Calculated properties

1. orthorhombic CdZn$_{4}$S$_{2}$Se$_{3}$(100) slab (Imm2, no. 44), 5.9 Å film: r2SCAN+D3(BJ)-ATM CBM depth below vacuum 3.66 eV
2. monoclinic ScSb$_{5}$Se$_{6}$Te$_{3}$ (Cm, no. 8), two-dimensional crystal, 2 layers: r2SCAN+D3(BJ) (remark: doubtful) CBM depth below vacuum 3.77 eV
3. rhombohedral MgHgZn$_{2}$S$_{4}$(11$\bar{2}$0) slab (R3m, no. 160), 7.8 Å film: LDA CBM depth below vacuum 3.99 eV
4. orthorhombic CsBeF$_{3}$(001) slab (P2$_{1}$2$_{1}$2$_{1}$, no. 19), 6.5 Å film: HSE06 CBM depth below vacuum 0.54 eV
5. CaPS3 (R-3), sheet, 4 layers: r2SCAN+D4 CBM depth below vacuum 3.95 eV
6. TlCdInBr$_{6}$, (11$\bar{2}$0) surface slab, about 10 Å thick: LDA CBM depth below vacuum 4.35 eV
7. monoclinic C$_{3}$N$_{2}$H$_{4}$I (C2/m, no. 12), two-dimensional crystal, 1 layer: HSE06+D3 CBM depth below vacuum 2.48 eV
8. CsPdBr3 (C2/m), (010) surface, 16.1 Å film: rev-vdW-DF2 CBM depth below vacuum 4.87 eV
9. rhombohedral AgSCO$_{3}$F$_{3}$ (R$\bar{3}$, no. 148), two-dimensional crystal, 2 layers: r2SCAN+D4 CBM depth below vacuum 3.75 eV
10. orthorhombic K$_{3}$NbSe$_{2}$Te$_{2}$(110) slab (Fmm2, no. 42), 8.1 Å film: HSE06 CBM depth below vacuum 3.36 eV
11. rhombohedral Pb$_{2}$CdSn$_{2}$S$_{5}$(11$\bar{2}$0) slab (R$\bar{3}$m, no. 166), 8.1 Å film: LDA CBM depth below vacuum 3.80 eV
12. orthorhombic BaZnO$_{2}$(010) slab (Pna2$_{1}$, no. 33), 11.0 Å film: HSE12 CBM depth below vacuum 1.01 eV